Q: What does SevenNet-l3i5 (machine-learned potential) give for Fe1 Ni1 (Pm3̄m, #221)?
A: The energy difference ΔE with respect to the P42/mmc phase is 35.08 meV per atom.